Calculated properties

1. CsMoAsO6 in Ima2: r²SCAN with independent particles and HSE06's gap electronic permittivity by independent particles 4.78, Abbe number 14.1, spread of the onset of absorption between polarisations 0.19 eV, limiting solar efficiency of a film 500 nm thick 1.1 %, absorption coefficient at 589 nm 0.00 per μm
2. rhombohedral Cs4BeSb2 in R-3m, No. 166: r²SCAN+rVV10 with independent particles and r²SCAN+rVV10's gap electronic permittivity by independent particles 5.55, spread of the onset of absorption between polarisations 0.02 eV
3. Ba2OTe in P4/nmm: r²SCAN with independent particles and HSE06's gap electronic permittivity by independent particles 4.81, spread of the onset of absorption between polarisations 0.84 eV, limiting solar efficiency of a film 500 nm thick 5.6 %, absorption coefficient at 589 nm 0.00 per μm
4. tetragonal BaS2 in I4/mcm, No. 140: r²SCAN+rVV10 with independent particles and HSE06's gap electronic permittivity by independent particles 4.97, spread of the onset of absorption between polarisations 0.29 eV, limiting solar efficiency of a film 500 nm thick 4.3 %, absorption coefficient at 589 nm 0.00 per μm
5. orthorhombic Ge2SCl2 in Cmcm, No. 63, gap: own, wavelength: 589, thickness: 500: r²SCAN with independent particles and r²SCAN's gap electronic permittivity by independent particles 6.62
6. cubic Cs2ScGaBr6 in Fm-3m, No. 225: r²SCAN+rVV10 with independent particles and HSE06's gap electronic permittivity by independent particles 3.81, Abbe number 15.0, spread of the onset of absorption between polarisations 0.00 eV, absorption coefficient at 589 nm 0.00 per μm
7. rhombohedral Sr2Cd3O5 in R3m, No. 160: r²SCAN with independent particles and r²SCAN's gap electronic permittivity by independent particles 4.63, spread of the onset of absorption between polarisations 0.21 eV
8. monoclinic KAuCl3 in C2/m, No. 12: r²SCAN+rVV10 with independent particles and HSE06's gap electronic permittivity by independent particles 5.63, spread of the onset of absorption between polarisations 0.62 eV